ordered In0.5Ga0.5SbN2 [R3m] by GGA-PBE -> density of states within about 0.2 eV of the Fermi energy 0.177 states/eV per atom
NbMo [Pm-3m] by TPSS -> density of states within about 0.2 eV of the Fermi energy 0.577 states/eV per atom, average band velocity magnitude at EF 8.459 10⁵ m/s
SrPdZnGe2 [I-4m2] by SCAN -> density of states within about 0.2 eV of the Fermi energy 0.333 states/eV per atom
CrReS6 [P4/m], at 20 GPa by r²SCAN -> density of states within about 0.2 eV of the Fermi energy 0.371 states/eV per atom
CoMn [R-3m], fixed CoAl cell by GGA-PBEsol -> density of states within about 0.2 eV of the Fermi energy 1.375 states/eV per atom, average band velocity magnitude at EF 2.837 10⁵ m/s, spin polarization P close to the Fermi level 36.92 %, maximum atom-resolved spin moment 2.478 μ_B
VGa3 [Pm-3n] by GGA-PBEsol (remark: not the ground state; doubtful) -> density of states within about 0.2 eV of the Fermi energy 1.039 states/eV per atom, spin polarization P close to the Fermi level 33.39 %
ordered Cd0.5Hg0.5O [P4/mmm], +1.5% (001) biaxial strain by GGA-PBE -> density of states within about 0.2 eV of the Fermi energy 0.158 states/eV per atom, average band velocity magnitude at EF 3.645 10⁵ m/s, strain-induced change in total energy 1.618 meV/atom, average of the two in-plane principal stresses (tension taken as positive) 1.373 GPa
ErGa2 [P6/mmm], -0.5% biaxial strain in the (10-10) plane by LDA -> density of states within about 0.2 eV of the Fermi energy 4.553 states/eV per atom, average band velocity magnitude at EF 0.664 10⁵ m/s, spin polarization P close to the Fermi level -89.43 %, maximum atom-resolved spin moment 2.417 μ_B
ordered Hf0.25Zr0.75N [C2/m], uniaxially strained by +2.4% along [010] by LDA -> density of states within about 0.2 eV of the Fermi energy 0.321 states/eV per atom
T′-La2CuO4 by GGA-PBEsol (remark: doubtful) -> density of states within about 0.2 eV of the Fermi energy 0.119 states/eV per atom
hcp Al by r²SCAN -> density of states within about 0.2 eV of the Fermi energy 0.381 states/eV per atom, average band velocity magnitude at EF 15.28 10⁵ m/s, arithmetic mean of the Voigt and Reuss shear moduli 30.48 GPa, modulus of elasticity (Hill average) 82.07 GPa, C11 143.3 GPa, C12 66.93 GPa; vs lab value: Al (Fm-3m): Young's modulus = 70 GPa (thin rod); Al (fcc, Fm-3m): shear modulus = 26.2 GPa
Ca2Mg2HfScGe4 [Amm2], -1.6% biaxial strain in the (001) plane by PBEsol+SOC -> density of states within about 0.2 eV of the Fermi energy 0.366 states/eV per atom
BiTiO3 [Pm-3m], 4 GPa by WC -> density of states within about 0.2 eV of the Fermi energy 0.437 states/eV per atom
Cd3Ag3AsP2 [P-6] by GGA-PBE -> density of states within about 0.2 eV of the Fermi energy 0.308 states/eV per atom
Ti2IrPtSi4 [Pm], -1.5% (100) biaxial strain by SCAN -> density of states within about 0.2 eV of the Fermi energy 0.398 states/eV per atom, strain-induced change in total energy 6.405 meV/atom, average of the two in-plane principal stresses (tension taken as positive) -4.766 GPa
ScSr2VO6 [P4/mmm] by r²SCAN -> density of states within about 0.2 eV of the Fermi energy 0.114 states/eV per atom